{"compound": "aminated monoclinic HfO2(001), with 3.8 bridging NH2 and 3.8 bridging OH per nm²", "system": "reaction N-H* + SiH3(NiPr2) → N-SiH3* + HNiPr2 (first ligand exchange), 1.06 nm² cell", "method": "r2SCAN+rVV10", "post-reaction bond distance R(Si-N) of the newly formed bond [angstrom]": 1.74}
{"compound": "otherwise bare AlN(10-10)", "system": "reaction SiH4(g) + NH2* → NH(SiH3)* + H2(g) (exchange with a surface group; the two bonds swap partners) at a surface Al atom, a neighbouring N bears H, 1.23 nm² cell", "method": "r2SCAN+rVV10", "remark": "other bonds change too", "Si-N internuclear distance across the new bond in the optimized product structure [angstrom]": 1.68}